Calculated properties

When a two-dimensional (2D) nanosheet of HfSe₂ (hafnium selenide) is calculated with HSE, the ionization energy is 6.11 eV.

When a two-dimensional (2D) nanosheet of GeSb₂Se₂Te₂ (uniaxial ε = -0.75% along the shortest lattice translation) is calculated with r²SCAN+SOC (remark: doubtful), the ionization energy is 5.96 eV.

When a two-dimensional (2D) nanosheet of Mg₂SnBr₆ (magnesium tin bromide) (in-plane strain: -3%, biaxial) is calculated with DFT-LDA, the ionization energy is 6.51 eV.

We ran GGA-PBE on a sheet of Bi3SbTe6 and found that its ionization energy is 5.23 eV.

We ran GGA-PBE on a sheet of InS (on the lattice of InSe) and found that its ionization energy is 6.12 eV.

When a sheet of SnSSe is calculated with GGA-PBE, the ionization energy is 6.00 eV.

When a two-dimensional (2D) nanosheet of Bi₂InSb₃Se₉ is calculated with r²SCAN+rVV10 (remark: doubtful), the ionization energy is 5.59 eV.

We ran PBE0@PBE on a two-dimensional (2D) nanosheet of GeSb₂Te₄ (remark: doubtful) and found that its ionization energy is 5.10 eV.